Calculated properties

TiSnTaSe6 (space group P3m1, no. 156) ((10-10) biaxial strain, ε = -1%) was studied in r2SCAN+D3(BJ), where its volume equals 23 Å^3/atom. Within PBEsol, Hg2SnGeAsP3 (space group P1, no. 1) is found to have a volume of 24 Å^3/atom.